Calculated properties

Calculations on O3-NaVO$_2$ (+3% isotropic strain within the (001) plane) with PBEsol (remark: not the ground state) yield an a of 3.041 Å, a unit cell dimension c of 15.85 Å, a ρ$_{calc}$ of 4.149 g cm⁻³, an avg. NN distance r$_{NN}$ of 2.128 Å, a shortest Na nearest-neighbour distance of 2.369 Å and a maximum first-shell Na–neighbour separation r$_{max}$ of 2.372 Å. Experiment gives unstrained NaVO2 (α-NaFeO2 type, R-3m) a = 3.01, c = 16.07 Å (approximate, recalculated lattice parameters).
With PBEsol, we obtain for ordered BaSe$_{0.5}$S$_{0.5}$ in No. 123 (+3.6% isotropic strain within the (001) plane) a strain energy of 24.72 meV/atom and an average in-plane stress (σ$_{xx}$ + σ$_{yy}$)/2 (tensile > 0) of 3.079 GPa.
Calculations on GaAl$_2$B$_2$N$_5$ in No. 8 (uniaxial [001] strain of -1%) with LDA (remark: doubtful) yield an electron band mass of 0.45 mₑ.
With bond-order (force field), we obtain for Cd2SeTe in P3m1 a mean atomic volume of 30.7 Å^3/atom.
Calculations on ordered Sc$_{0.5}$In$_{0.5}$N in No. 33 with PBE yield an electron band mass of 0.51 mₑ.
Calculations on Pb$_3$HgO$_4$ in No. 123 with r²SCAN+rVV10 yield a mean atomic volume of 16.9 Å^3/atom.
Calculations on pyrophanite (manganese(II) titanate) (uniaxial [0001] strain of +1%) with rigid-ion Morse (force field) yield a strain energy of 0.705 meV/atom and a tension-positive uniaxial stress of 2.032 GPa.
With LDA, we obtain for WReS$_2$Se$_2$ in No. 6 (under biaxial strain of +4.5% in the (001) plane, other dimensions fixed) a strain energy of 42.44 meV/atom and an average in-plane stress (σ$_{xx}$ + σ$_{yy}$)/2 (tensile > 0) of 7.771 GPa.
With PBE, we obtain for MgMnTe$_2$ in No. 164 (remark: not the ground state) a mean atomic volume of 25.8 Å^3/atom.
With PBE, we obtain for Co$_3$Cu$_5$ in No. 10 a calculated E$_g$ of 0.00 eV.
With PBEsol, we obtain for δ-tungsten mononitride in No. 187 (uniaxial [1$\bar{1}$00] strain of +1.2%) a density of states within about 0.2 eV of the Fermi energy of 0.502 states/eV per atom, a Fermi-surface average of v$_F$ of 7.187 10⁵ m/s, a strain energy of 2.483 meV/atom and a tension-positive uniaxial stress of 6.312 GPa.
Calculations on ordered Ru$_2$Ge$_{0.5}$Si$_{0.5}$ in No. 187 with CHGNet 0.3.0 (machine-learned potential) yield a mean atomic volume of 13.7 Å^3/atom.
With HSE06, we obtain for a free-standing 2D crystal of antimony tritelluride an E$_{vac}$ − E$_{CBM}$ of 4.00 eV.
With optB88-vdW, we obtain for PtPdGeSi in No. 11 (-1% isotropic strain within the (100) plane) a calculated E$_g$ of 0.00 eV.
With PBE+D3(BJ), we obtain for BeBrCl in No. 46 a mean atomic volume of 24.4 Å^3/atom.
With optB88-vdW, we obtain for GeSSe in No. 156 a stiffness matrix element C44 of 8.74 GPa and a Poisson's ratio (Hill) of 0.286.
Calculations on CuCo2Te4 in Fd-3m with r2SCAN yield a density of states within about 0.4 eV of the Fermi energy of 0.325 states/eV per atom.
Calculations on NbCoCu in Imma (+1.6% biaxial strain in the (001) plane) with r2SCAN yield a density of states within about 0.2 eV of the Fermi energy of 1.029 states/eV per atom, a degree of spin polarisation around E$_F$ of 0.22 % and a maximum local spin moment of 1.428 Bohr magnetons.
With GW (G0W0 from PBE), we obtain for HfSnO4 in Cmmm a calculated E$_g$ of 4.18 eV.
Calculations on ordered PbS$_{0.75}$Se$_{0.25}$ in No. 47 with optB86b-vdW (remark: doubtful: it includes the strain energy of another functional's geometry) yield a ΔE vs. I4/mmm order of -1.354 meV/atom.
With PBEsol, we obtain for CoAgSi2 in Pmc21 a mean atomic volume of 13.7 Å^3/atom.
With PBEsol, we obtain for TiRuCN in R3m a mean atomic volume of 9.8 Å^3/atom.
Calculations on ordered In$_{0.2}$Ga$_{0.4}$Al$_{0.4}$P in No. 44 with HSE06 yield a calculated minimum direct band gap of 2.251 eV.
Calculations on ordered InSb$_{0.25}$As$_{0.75}$ in No. 215 with RPBE (remark: doubtful) yield a lowest optical-branch frequency at the BZ center (negative for an imaginary mode) of 47.42 1/cm.